Simulation summary

At the DD-PBE0 level, interstitial H in amorphous InGaZnO4 (cooled at 3 K/ps) (168-atom sample no. 4) (remark: a learned potential made the glass; the activation energy is too high, to judge by measurements) shows a long-range migration enthalpy E$_{m}$ from the ground-state site, q = +1 of 1.26 eV.